compound & theory & remark & thermochemical threshold at 0 K [eV] \\
\hline
the gas-phase dissociative ionization e⁻ + SiEt(OMe)2 → SiEt(OMe) + OCH3⁺ (rearranged) + 2 e⁻ & B2GP-PLYP-D3(BJ)//ωB97X-D3(BJ) & not checked against measurements & 10.58 \\
NH2⁻ + BF2 fragmentation channel in DEA to gaseous BF2(NH2) & PBE0-D3(BJ)//ωB97X-D3(BJ) & not checked against measurements & 5.15 \\
the gas-phase dissociative electron attachment e⁻ + Mo(iPrCp)H → MoH + iPrCp⁻ & r2SCAN-D4//ωB97X-D3(BJ) & not checked against measurements; a ground state's spin is unsure & 1.14 \\
e + RuF2(OH) → OH + RuF2+ + 2e (dissociative ionization, gas phase) & PBE0-D3(BJ)//ωB97X-D3(BJ) & not checked against measurements & 12.73 \\
the gas-phase dissociative ionization e⁻ + PH2(NHtBu) → PH(NHtBu) + H⁺ + 2 e⁻ & ωB97M-V//ωB97X-D3(BJ) & not checked against measurements & 16.64 \\
electron-impact fragmentation of HfCl3 gas into the cation HfCl2⁺ and the atomic anion Cl⁻ & ωB97M-V//ωB97X-D3(BJ) & not checked against measurements & 9.12 \\
the gas-phase dissociative ionization e⁻ + WHCl4 → WHCl3 + Cl⁺ + 2 e⁻ & r2SCAN-D4//ωB97X-D3(BJ) & not checked against measurements & 16.11 \\
gas-phase ion-pair formation e⁻ + SiF(OEt) → Si(OEt)⁺ + F⁻ + e⁻ & CCSD(T)//ωB97X-D3(BJ) & not checked against measurements & 9.26 \\
e + Ru(CO)4 → CO + Ru(CO)3+ + 2e (dissociative ionization, gas phase) & CCSD(T)//ωB97X-D3(BJ) & not checked against measurements; a large triples correction & 9.20 \\
the gas-phase dissociative ionization e⁻ + GeCl2(NHMe2) → GeCl2 + HNMe2⁺ + 2 e⁻ & r2SCAN-D4//ωB97X-D3(BJ) & not checked against measurements & 9.13 \\
dissociative ionization of gas-phase RuHF3 by electron impact to give RuHF2⁺ + F + 2e⁻ & r2SCAN-D4//ωB97X-D3(BJ) & not checked against measurements; a ground state's spin is unsure & 13.63 \\
gas-phase dissociative ionization e⁻ + InMe(OtBu) → In(OtBu) + CH3⁺ + 2 e⁻ & ωB97M-V//ωB97X-D3(BJ) & not checked against measurements & 10.42 \\
reaction Si3H8(g) + e⁻ → Si2H5⁻(g) + SiH3(g) & r2SCAN-D4//ωB97X-D3(BJ) & not checked against measurements & 1.25 \\
the gas-phase dissociative ionization e⁻ + GeH(SiH3) → GeH⁺ + SiH3 + 2 e⁻ & ωB97M-V//ωB97X-D3(BJ) & not checked against measurements & 10.11 \\
dissociative electron attachment to gas-phase Ge(O)H2 yielding O⁻ and GeH2 & r2SCAN-D4//ωB97X-D3(BJ) & not checked against measurements & 3.21 \\
electron-impact ion-pair formation from gas-phase AsOBr3 giving rearranged AsOBr2⁺ and Br⁻ & r2SCAN-D4//ωB97X-D3(BJ) & not checked against measurements & 8.05 \\